HSE06 with spin-orbit coupling where it matters, averaged at 300 K, over all directions run on SnGe7Te8 (space group R3m, rhombohedral) finished: average effective mass of holes with the HSE06 hybrid functional = 0.19 m_0
r2SCAN run on Mg2In (space group P-62m), (11-21) surface finished: OH adsorption energy using the regularized-restored SCAN (r²SCAN) functional = -2.11 eV, r²SCAN adsorption energy of Cl = -2.36 eV, r2SCAN adsorption energy of Cl relative to that of OH = -0.242 eV
HSE06 run on MgCd7O8 (space group Cm, monoclinic) finished: heat of formation = -1.22 eV atom⁻¹
HSE06 run on CaAuO2 (space group C2/m, monoclinic) finished: theoretical E_g = 2.22 eV